wurtzite ZnO, F<sub>O</sub>-In<sub>Zn</sub> associate
functional: DFT-HSE06
binding energy (Fermi energy at the valence band edge, energy released on pairing): -0.77 eV
binding energy (Fermi energy at mid-gap, energy released on pairing): -0.77 eV
binding energy (Fermi energy at the conduction band edge, energy released on pairing): -0.56 eV
binding energy (neutral pair from neutral constituents, energy released on pairing): -0.56 eV